Calculated properties

| Compound | Case | Theory | Remark | Result |
|---|---|---|---|---|
| amorphous Ga-Zn-O with Ga:Zn = 5:1 | Ga atom (bonded to 4 O at 1.82 to 1.86 Å), defect-free, quenched sample 8 | HSE06 on r²SCAN geometries | such values missed their lab check; a learned potential made the glass; the sign means little, as η is near 1 | gallium-71 quadrupolar coupling C_Q -16.0 MHz |
| amorphous In-Ga oxide (In:Ga = 1:5) | Ga atom (with a share of the trapped electrons; neighbours O at 1.86, 1.93 and 1.98 Å; nearest metal Ga at 2.44 Å; 1.39 Å from the defect) at an O vacancy with one H 3.0 Å away (charge -1; as H on metal; the missing O was bonded to 3 Ga; the metals nearest to the vacant site are Ga at 1.4 Å, Ga at 1.7 Å, Ga at 2.2 Å, Ga at 3.5 Å and Ga at 3.5 Å) | LAK on r²SCAN geometries | such values missed their lab check; a learned potential made the glass; metals trap two of the electrons, and in HSE06 such forms are almost never as stable as charge +1; includes a lasting rearrangement of the glass; the sign means little, as η is near 1 | gallium-71 quadrupolar coupling C_Q -21.9 MHz; ηQ 0.88 |
| amorphous Ga-Zn-O with Ga:Zn = 1:1 | Ga atom (bonded to 5 O; 3.79 Å from the defect) at an O vacancy with one H 4.0 Å away (charge -1; as H on metal; the missing O was bonded to 2 Ga and 2 Zn; the metals nearest to the vacant site are Ga at 1.3 Å, Zn at 1.8 Å, Zn at 2.1 Å, Zn at 3.2 Å and Zn at 3.4 Å) | LAK on r²SCAN geometries | such values missed their lab check; a learned potential made the glass; metals trap two of the electrons | gallium-71 quadrupolar coupling C_Q 21.2 MHz |
| amorphous In-Ga-O with In:Ga = 1:2 | Ga atom (bonded to 5 O at 1.91 to 2.03 Å), defect-free, quenched sample 3 | r²SCAN | such values missed their lab check; a learned potential made the glass | gallium-71 quadrupolar coupling C_Q 15.5 MHz; ηQ 0.30 |
| amorphous Ga-Zn-O with Ga:Zn = 2:1 | Ga atom (bonded to 4 O; 3.87 Å from the defect) at interstitial H (charge +1; as a hydroxyl; nearest metals Zn at 2.3 Å, Ga at 2.4 Å, Zn at 2.5 Å, Ga at 2.7 Å and Ga at 3.2 Å) | r²SCAN | such values missed their lab check; a learned potential made the glass; includes a lasting rearrangement of the glass | gallium-71 quadrupolar coupling C_Q 26.2 MHz; ηQ 0.33 |
| amorphous In-Ga-Zn-O (In:Ga:Zn = 2:3:1) | Ga atom (bonded to 5 O; 3.96 Å from the defect) at an O vacancy (charge 0; the missing O was bonded to 1 In and 2 Ga; nearest metals Ga at 1.6 Å, Ga at 1.6 Å, In at 2.3 Å, Ga at 3.5 Å and Ga at 3.8 Å) | LAK on r²SCAN geometries | such values missed their lab check; a learned potential made the glass | gallium-71 quadrupolar coupling C_Q -36.1 MHz |
| amorphous In-Ga-Zn oxide (In:Ga:Zn = 1:2:1) | Ga atom (bonded to 4 O; 3.54 Å from the defect) at an O vacancy (charge +2; the missing O was bonded to 1 In, 2 Ga and 1 Zn; nearest metals In at 2.2 Å, Ga at 2.3 Å, Ga at 2.3 Å, Zn at 2.4 Å and Ga at 3.2 Å) | HSE06 on r²SCAN geometries | such values missed their lab check; a learned potential made the glass; includes a lasting rearrangement of the glass | gallium-71 quadrupolar coupling C_Q 15.6 MHz |
| amorphous In-Ga-Zn-O (In:Ga:Zn = 1:4:1) | Ga atom (bonded to 5 O; 3.09 Å from the defect) at interstitial H (charge -1; as H on metal; nearest metals In at 1.8 Å, In at 3.0 Å, Ga at 3.1 Å, Ga at 3.2 Å and Ga at 3.2 Å) | r²SCAN | such values missed their lab check; a learned potential made the glass; usually not the lowest form at this charge; includes a lasting rearrangement of the glass | gallium-71 quadrupolar coupling C_Q -19.3 MHz; ηQ 0.63 |
| amorphous-phase Ga2O3 | Ga atom (bonded to 4 O at 1.82 to 1.87 Å) (the higher in coupling of 2 such), defect-free, quenched sample 5 | r²SCAN | such values missed their lab check; a learned potential made the glass | gallium-71 quadrupolar coupling C_Q 26.0 MHz; ηQ 0.30 |
| amorphous In-Ga-O with In:Ga = 1:1 | Ga atom (neighbours O at 1.82, 1.83 and 1.86 Å; H at 1.60 Å; nearest metal Ga at 3.13 Å; 1.6 Å from the defect) at an O vacancy with one H 2.1 Å away (charge -1; as H on metal; the missing O was bonded to 3 Ga; the metals nearest to the vacant site are Ga at 1.7 Å, In at 1.7 Å, Ga at 2.7 Å, Ga at 3.3 Å and Ga at 3.4 Å) | HSE06 on r²SCAN geometries | such values missed their lab check; a learned potential made the glass; metals trap two of the electrons, and in HSE06 such forms are almost never as stable as charge +1; includes a lasting rearrangement of the glass | gallium-71 quadrupolar coupling C_Q -11.7 MHz; ηQ 0.60 |